Computed values

Task: estimate the r2SCAN meta-GGA result for the Zn-O pair (Zn on Cu's site and interstitial O) in Cu [Fm-3m] (108-site supercell, 4.03 Å apart, sharing 1 host neighbour, O beside 6 Cu).
Answer: minimum O-Cu distance 1.96 Å